DFT results

r²SCAN run on tetragonal GaZn2AgTe4 (I-42m), (001) surface plane finished: surface energy = 0.37 J/m²
r²SCAN run on tetragonal AlCuLi2P2 (P-4m2), (112) surface plane finished: surface energy = 0.73 J/m²
r2SCAN+rVV10 run on rhombohedral calcium orthovanadate (R-3m), (11-20) surface plane finished: surface energy = 0.91 J/m²
r2SCAN+D4 run on AlMo3Si2ON8H3 (Cm), (111) surface (remark: may be polar) finished: surface energy = 3.11 J/m²
r²SCAN run on orthorhombic CuRbTe (Cmcm), (110) surface plane finished: surface energy = 0.17 J/m²
r2SCAN+rVV10 run on tetragonal Cd2GeSiAs4 (I-4), (110) surface plane finished: surface energy = 0.74 J/m²
r²SCAN run on rhombohedral Ru2MnPa (R-3m), (10-14) surface plane finished: surface energy = 1.70 J/m²
r²SCAN run on tetragonal RuTi4O10 (P42/mnm), (101) surface plane finished: surface energy = 1.21 J/m²
r²SCAN run on cubic Be3Mo2Si (P4332), (110) surface plane finished: surface energy = 2.58 J/m²
r²SCAN run on tetragonal Sm2Pr3Ge3 (P4/m), (201) surface plane finished: surface energy = 0.93 J/m²
r²SCAN run on tetragonal Sc4HfSiO20As4 (I41/a), (110) surface plane finished: surface energy = 0.90 J/m²
r²SCAN run on orthorhombic HfSc2Ge3 (Cmcm), (010) surface plane finished: surface energy = 1.25 J/m²